First-principles data

- H₃PO₄-assisted hydrolysis of the Si–N bond in the SiCN cluster model Si(NH₂)₃-N(CH₃)SiH₃ in aqueous solution, 3 extra explicit H2O, [etchant] = 1 M, associative pathway: ωB97M-V/SMD//B3LYP-D4 (remark: this method missed its lab check) Gibbs energy of the eighth intermediate relative to the separated reactants (adduct, 25 °C) -38.6 kJ/mol, free energy of the product complex with respect to the isolated reactants at 25 °C -88.5 kJ mol⁻¹